{"formula": "tetragonal BaPb2Br2F4", "sg": "I4/mmm", "xc": "r2SCAN+rVV10", "formation enthalpy [eV atom⁻¹]": -2.65}
{"formula": "tetragonal Be2HfF8", "sg": "I-4", "xc": "DFT-r2SCAN", "formation enthalpy [eV atom⁻¹]": -3.69}
{"formula": "orthorhombic GdThIr2H4", "sg": "Amm2", "xc": "DFT-r2SCAN", "formation enthalpy [eV atom⁻¹]": -0.73}
{"formula": "tetragonal GeTe", "sg": "P4_1", "case": "without spin polarization", "xc": "r2SCAN+rVV10", "formation enthalpy [eV atom⁻¹]": -0.04, "measured": "GeTe (R3m): formation enthalpy -7.8 kcal/mol (298 K)"}
{"formula": "BaLaF5", "sg": "R3m", "xc": "DFT-r2SCAN", "formation enthalpy [eV atom⁻¹]": -4.32}
{"formula": "trigonal SbSeI", "sg": "P3m1", "xc": "DFT-r2SCAN", "formation enthalpy [eV atom⁻¹]": -0.32, "measured": "SbSeI (Pnma): formation enthalpy -22.3 kcal/mol, or -0.322 eV/atom (vapour pressure measurement)"}
{"formula": "trigonal GaBS2", "sg": "P3m1", "xc": "rev-vdW-DF2", "formation enthalpy [eV atom⁻¹]": -0.32}
{"formula": "tetragonal TlSbO2", "sg": "P4mm", "xc": "DFT-HSE06", "formation enthalpy [eV atom⁻¹]": -0.96}